With DFT-r2SCAN, we obtain for (111) cleavage with Mn replacing Cu atoms at the fracture plane in Cu [No. 225] (18.09 Mn per nm² or 1 per primitive cell of the plane, neutral cell, cut between atomic planes 2.06 Å apart) a rigid decohesion energy at an opening of 2.2 Å of 3.105 J/m2 and a decohesion energy for complete rigid separation of 3.419 J/m2. Calculations on brittle cleavage parallel to the (111) crystallographic plane of Cd1 Se1 [No. 216] (cut between atomic planes 2.65 Å apart, with Cd outermost on one side and Se on the other) with DFT-r2SCAN yield a rigid decohesion energy at an opening of 1.4 Å of 1.189 J/m2, a rigid decohesion energy at an opening of 1.9 Å of 1.468 J/m2, a rigid decohesion energy at an opening of 2.6 Å of 1.676 J/m2 and a rigid decohesion energy at an opening of 3.6 Å of 1.812 J/m2. With DFT-r2SCAN, we obtain for (111) cleavage with Sc replacing Ir atoms at the fracture plane in Ir [No. 225] (3.91 Sc per nm² or 1 per 4 primitive cells of the plane, neutral cell, cut between atomic planes 2.22 Å apart) a rigid decohesion energy at an opening of 0.25 Å of 0.514 J/m2, a rigid decohesion energy at an opening of 0.45 Å of 1.279 J/m2, a rigid decohesion energy at an opening of 0.65 Å of 2.070 J/m2, a rigid decohesion energy at an opening of 0.9 Å of 2.930 J/m2, a rigid decohesion energy at an opening of 1.4 Å of 4.085 J/m2 and a rigid decohesion energy at an opening of 2.2 Å of 4.846 J/m2. Calculations on brittle cleavage parallel to the (01-12) crystallographic plane of C1 W1 [No. 187] (WC-type structure, cut between atomic planes 0.41 Å apart, with C outermost on one side and W on the other) with DFT-r2SCAN (remark: r2SCAN probably overstates the clean faces' magnetism) yield a rigid decohesion energy at an opening of 1.05 Å of 6.960 J/m2, a rigid decohesion energy at an opening of 1.4 Å of 8.528 J/m2, a rigid decohesion energy at an opening of 1.9 Å of 9.661 J/m2, a rigid decohesion energy at an opening of 2.6 Å of 10.305 J/m2, a rigid decohesion energy at an opening of 3.6 Å of 10.609 J/m2 and a decohesion energy for complete rigid separation of 10.732 J/m2. With DFT-r2SCAN, we obtain for cleavage on the (100) plane of HfSi2 [Cmcm] (C49 structure, axes c < a < b, a cut that shares one atomic plane's atoms between the two sides, with 1 Hf and 1 Si per cell outermost on one side and 1 Hf and 3 Si per cell on the other) (remark: r2SCAN probably overstates the clean faces' magnetism; this cut was chosen for its relaxed work, and a flat one may break fewer bonds) a rigid decohesion energy at an opening of 1.4 Å of 2.930 J/m2, a rigid decohesion energy at an opening of 1.9 Å of 3.558 J/m2, a rigid decohesion energy at an opening of 2.6 Å of 3.968 J/m2, a rigid decohesion energy at an opening of 3.6 Å of 4.222 J/m2 and a decohesion energy for complete rigid separation of 4.422 J/m2. Calculations on brittle cleavage parallel to the (211) crystallographic plane of C1 Ti1 [No. 225] (a cut that shares one atomic plane's atoms between the two sides, with C outermost on one side and Ti on the other) with DFT-r2SCAN (remark: r2SCAN probably overstates the clean faces' magnetism; this cut was chosen for its relaxed work, and a flat one may break fewer bonds) yield a rigid decohesion energy at an opening of 0.15 Å of 0.247 J/m2, a rigid decohesion energy at an opening of 0.3 Å of 0.861 J/m2, a rigid decohesion energy at an opening of 0.45 Å of 1.690 J/m2, a rigid decohesion energy at an opening of 0.6 Å of 2.622 J/m2, a rigid decohesion energy at an opening of 0.67 Å of 3.070 J/m2 and a rigid decohesion energy at an opening of 0.8 Å of 3.898 J/m2. With DFT-r2SCAN, we obtain for (100) cleavage with Si replacing Ti atoms at the fracture plane in N1 Ti1 [No. 225] (2.79 Si per nm² or 1 per 4 primitive cells of the plane, neutral cell, cut between atomic planes 2.12 Å apart, with Ti and N outermost on both sides) a rigid decohesion energy at an opening of 0.25 Å of 0.496 J/m2, a rigid decohesion energy at an opening of 0.37 Å of 0.888 J/m2, a rigid decohesion energy at an opening of 0.45 Å of 1.154 J/m2, a rigid decohesion energy at an opening of 0.65 Å of 1.762 J/m2, a rigid decohesion energy at an opening of 0.9 Å of 2.353 J/m2 and a rigid decohesion energy at an opening of 1.4 Å of 3.010 J/m2.